Calculated properties

moganite (SiO2) (C2/c) was studied in HSE06, where its calculated VBM–CBM gap equals 7.6 eV. Experimentally, SiO2 (amorphous, fused silica) has a band gap of 9.0 eV (298 K). Within r2SCAN+rVV10, the (001) surface of PbTe2 (Pa-3) (7.6 Å film) is found to have a calculated VBM–CBM gap of 1.1 eV. Within HISS, the Pt3Ni7(110) surface (#25) (6.3 Å thick) is found to have a calculated VBM–CBM gap of 0.0 eV. Within HSE12+SOC, the InGaAsSb(110) surface (#17) (4.3 Å thick) is found to have a calculated VBM–CBM gap of 2.0 eV. Within HSE06, a (001)-cut slab of CuSn2 (approximately 12 Å thick, with In on the outermost Sn sites) is found to have a calculated VBM–CBM gap of 0.0 eV. Within HSE06, the (100) surface of SrAuP (I-4m2) (6.4 Å film) is found to have a calculated VBM–CBM gap of 0.0 eV. The (010) surface of Mg2CdTe3 (Cc) (13.7 Å film) was studied in HISS, where its calculated VBM–CBM gap equals 3.2 eV. Within HSE06, the (010) surface of Y6BSe3S2 (C2/m) (17.6 Å film) is found to have a calculated VBM–CBM gap of 0.0 eV.